Computed values

Formula & System & Functional & Remark & Enthalpy change from the free reactants at 298 K [kJ mol⁻¹] \\
\hline
gas-phase AlF$_3$···SiH$_2$I$_2$ adduct formed prior to ligand exchange to AlF$_2$I and SiH$_2$FI & spin singlet & PW6B95-D3(BJ)//ωB97X-D3(BJ) & not checked against measurements & -59.2 \\
the product complex of the gas-phase ligand exchange HfI4 + Al(CH3)3 → Hf(CH3)I3 + Al(CH3)2I & singlet & r2SCAN-D4//ωB97X-D3(BJ) & not checked against measurements & -48.0 \\
the reactant complex of the gas-phase oxidative addition Ir(EtCp) + SiH2Cl2 → IrH(SiHCl2)(EtCp) & triplet & r2SCAN-D4//ωB97X-D3(BJ) & not checked against measurements; strong spin-orbit coupling is left out & -120.4 \\
reactant complex of the gas-phase oxidative addition Ir(C2H4)Cp + NH3 → IrH(C2H4)(NH2)Cp & spin singlet & r2SCAN-D4//ωB97X-D3(BJ) & not checked against measurements & -115.9 \\
the reactant complex of the gas-phase addition MoO2Br2 + H2O → MoO(OH)2Br2 & singlet & r2SCAN-D4//ωB97X-D3(BJ) & not checked against measurements & -31.3 \\
reactant complex for gas-phase oxidative addition of CH$_3$OH to MoCl$_4$ to give MoH(CH$_3$O)Cl$_4$ & spin multiplicity 3 & ωB97M-V//ωB97X-D3(BJ) & not checked against measurements & -78.5 \\
pre-reactive complex for the protonolysis reaction WCl$_6$ + N$_2$H$_4$ → W(NH$_2$NH)Cl$_5$ + HCl in the gas phase & spin singlet & PBE0-D3(BJ)//ωB97X-D3(BJ) & not checked against measurements & -27.7 \\
post-reaction complex of the abstraction TiCl$_4$ + CH$_3$ → TiCl$_3$ + CH$_3$Cl in the gas phase & doublet state & PBE0-D3(BJ)//ωB97X-D3(BJ) & not checked against measurements & -38.6 \\